## BaAl4O7 (space group Pmn2_1)
SevenNet-l3i5+D3(BJ) (machine-learned potential) results
shear modulus (VRH average): 36.68 GPa
Young's modulus E in the Hill approximation: 87.92 GPa
Poisson's ratio (Hill): 0.199